Task: estimate the r2SCAN result for hexagonal CaSrNI (P$\bar{6}$m2, no. 187) (P3m1 chemical order, 0% hetero-pairs).
Answer: theoretical band gap 2.42 eV